DFT results

* Al(CH3)2Cl adsorbed on Al/Ni-terminated NiAl(110) precovered with 3.0 (EtCp) per nm², 1.64 nm² cell: rev-vdW-DF2 (remark: this method missed its lab check on clean surfaces; it may split as it lands) adsorption energy, with more negative values meaning stronger binding -0.99 eV
* PH3* on Rh(100): optB88-vdW//rev-vdW-DF2 (remark: the same calculation in rev-vdW-DF2 missed its lab check) adsorption energy, with more negative values meaning stronger binding -1.75 eV
* C2H4 adsorption on clean P4_2/mnm TiO2(110), adsorbed without dissociation, 0.87/nm²: rev-vdW-DF2//r2SCAN+rVV10 (remark: depends on the slab's thickness) E_ad (negative values indicate attraction to the surface) -0.51 eV
* MoO2(C5H7O2)2 on the Mo(321) surface precovered with 5.4 Si per nm², 1.67 nm² cell, acac: acetylacetonate: optB88-vdW//rev-vdW-DF2 (remark: the same calculation in rev-vdW-DF2 missed its lab check on clean surfaces) adsorption energy, with more negative values meaning stronger binding -4.11 eV